Simulation summary

With RPBE//r²SCAN+rVV10, we obtain for the reaction Si (second layer) + Ge (top layer) → Si (top layer) + Ge (second layer) (direct exchange between the top two layers; the two bonded atoms swap places directly, with no adatom or vacancy to help) on Ge(001)-(2×1)-Cl surface (2.56 nm² supercell) (remark: not checked against measurements) an activation barrier of 2.30 eV and a reverse barrier of 2.63 eV.
Calculations on the reaction O-Si(OEt)3* → O-Si(OH)(OEt)2* + CH2=CH2 (alkene elimination; following O-H* + Si(OEt)4 → O-Si(OEt)3* + EtOH; the grafted Si is bonded to one O of the surface) on hydroxylated α-cristobalite SiO2(101) with 4.9 single silanols per nm² (1.63 nm² supercell) with ωB97M-V//r²SCAN+rVV10 (remark: not checked against measurements) yield an activation barrier of 2.42 eV and a reverse barrier (from the adsorbed products) of 1.78 eV.
Calculations on the etch step (*N)2(*NH)Si(OH) + HF(g) + HF(g) → (*N)2SiF(OH)···*NH2 + HF(g) (HF adding across the Si-N back bond (to *NH), with a second HF as the proton's relay) on (0001) surface of β-Si3N4 terminated by OH (6.0 nm⁻²) and NH (6.0 nm⁻²) (cell area 1.50 nm²) with r²SCAN+rVV10 (remark: this method missed its lab check on barriers; a higher saddle may lie on the way; the surface is metastable, as it has a lower form) yield an activation barrier (from the adsorbed state) of 0.93 eV, a transition-state energy (relative to the separated reactants) of -0.35 eV, a reverse barrier (from an intermediate) of 0.67 eV and an overall barrier (largest rise from any state to a later one, desorption included) of 1.63 eV.
With ωB97M-V//r²SCAN+rVV10, we obtain for the etch step CH2F2(g) → CH2F (on 1 Hf and 1 O) + F (on 1 Hf) (CH2F2 breaking its C-F bond) on bare a-HfO2 (1.19 nm² supercell) (remark: not checked against measurements; one patch of a glass that a learned potential made) an activation barrier (from the adsorbed state) of 0.79 eV, a transition-state energy (relative to the separated reactants) of -0.19 eV and a reverse barrier of 2.91 eV.
Calculations on the reaction Ru(tmm)(CO)3 → Ru(tmm)(CO)2* + CO (Ru(tmm)(CO)3 = tricarbonyl(trimethylenemethane)ruthenium) on OH-passivated 4H-SiC(0001) (one Si–OH bond per topmost Si) (surface cell area 0.98 nm²) with HSE06-D3(BJ)//r²SCAN+rVV10 (remark: r2SCAN+rVV10 missed its lab check on barriers; a higher saddle may lie on the way; on the hexagonally stacked one of this polytype's two terraces) yield an activation barrier (from the adsorbed state) of 1.83 eV and a transition-state energy (relative to the separated reactants) of 1.33 eV.
Calculations on the ligand transfer F* + Hacac → acac* + HF, which hands acac to a top Al atom (originally bonded to 2 O and 2 F) on amorphous Al2O3 film surface carrying 7.2 fluorine atoms per nm² (1.11 nm² supercell) with RPBE//r²SCAN+rVV10 (remark: r2SCAN+rVV10 missed its lab check on barriers; a higher saddle may lie on the way; one patch of a glass that a learned potential made; the barrier may be largely the molecule's release from another site; the surface is metastable, as it has a lower form) yield an activation barrier (from the adsorbed state) of 1.39 eV, a transition-state energy (relative to the separated reactants) of 0.49 eV and a reverse barrier (from the adsorbed products) of 0.02 eV.
Calculations on the etch step (*Si)2(*SiCl)Si• + C2F6(g) → (*Si)2(*SiCl)SiF + CF3(CF2)(g) (the dangling bond taking F from C2F6) on Si(100)-(2×1), with one Cl on each dimer atom (1.18 nm² cell) with HSE06-D3(BJ)//r²SCAN+rVV10 (remark: this method missed its lab check on barriers; semilocal DFT tends to lower or remove radicals' barriers) yield an activation barrier (from the adsorbed state) of 1.28 eV, a transition-state energy (relative to the separated reactants) of 1.09 eV, a reverse barrier (from the adsorbed products) of 1.59 eV and an overall barrier (largest rise from any state to a later one, desorption included) of 1.28 eV.
With optB88-vdW//r²SCAN+rVV10, we obtain for the reaction PhNMe2 → C8H10N* + H* (by C-H scission, with the H going to the surface's N; PhNMe2 = N,N-dimethylaniline) on pristine (100) surface of TiN (surface cell area 1.16 nm²) (remark: r2SCAN+rVV10 missed its lab check on barriers) an activation barrier (from the adsorbed state) of 1.52 eV and a transition-state energy (relative to the separated reactants) of 0.11 eV.
Calculations on the reaction MoO2Cl2 → MoO2Cl* + Cl* at a full inhibitor layer of acetic acid (bound by AcOH → C2H3O2* + ½ H2; 7.4 per nm²) on bare W(110) surface (surface cell area 1.48 nm²) with rev-vdW-DF2//r²SCAN+rVV10 (remark: not checked against measurements; from a constrained structure, not a true saddle; the adsorbed precursor is ionized, so this holds only at about one per cell; the inhibitors move aside, over an unknown barrier) yield an activation barrier (from the adsorbed state) of 1.79 eV.
Calculations on the reaction Si-O + HF → Si-F + H-O of one molecule with one Si-O bond in a-MgSiO3 (at the bond with the most stable TS found) with PBE0-D3(BJ) on r²SCAN+rVV10 geometries (remark: barely checked against measurements; a learned potential made the glass; probably about 0.2 eV too low, to judge by coupled cluster on molecules; the search is unsure in glasses with a metal; the molecule may have easier ways to react; the attacked bond doesn't fully break; includes the molecule's move from another atom, where it may react more easily) yield an activation barrier (from the molecule's lowest state beside the bond) of 0.77 eV.
Calculations on the reaction C4H7O* + H2O → butanal + OH* at a full inhibitor layer of butanal (bound by butanal → C4H7O* + ½ H2; 3.8 per nm²) on bare Ru(0001) surface (surface cell area 1.57 nm²) with RPBE//r²SCAN+rVV10 (remark: r2SCAN+rVV10 missed its lab check on layers' densities and losses; includes a rearrangement of the surface) yield an activation barrier (from the adsorbed state) of 0.61 eV.
Calculations on the etch step (*Ge)(*GeH)GeF2 + HF(g) → (*Ge)GeF3 + *GeH2 (HF breaking the Ge-Ge chain bond; once the site has reacted with 1 HF) on H-Ge(110) surface with each top Ge atom singly terminated (cell area 1.36 nm²) with rev-vdW-DF2//r²SCAN+rVV10 (remark: r2SCAN+rVV10 missed its lab check on barriers) yield an activation barrier (from the adsorbed state) of 1.48 eV, a transition-state energy (relative to the separated reactants) of 1.14 eV and a reverse barrier of 0.99 eV.
With r²SCAN+rVV10, we obtain for the reaction N (adatom) + As (top layer) → N (top layer) + As (adatom) (an adatom's exchange into the top layer) on otherwise bare Si(001)-2×1 surface with a full top layer of As atoms (2.36 nm² supercell) (remark: not checked against measurements) an activation barrier (from an intermediate) of 0.62 eV and a reverse barrier of 1.47 eV.
With RPBE//r²SCAN+rVV10, we obtain for the reaction Ru(chd)(CO)3 → RuC8H7O2* + H* + CO* (in which further bonds part too; Ru(chd)(CO)3 = tricarbonyl(1,3-cyclohexadiene)ruthenium) on bare Cu(111) surface (surface cell area 0.88 nm²) (remark: r2SCAN+rVV10 missed its lab check on barriers; a lower, reacted state exists) an activation barrier (from the adsorbed state) of 1.51 eV.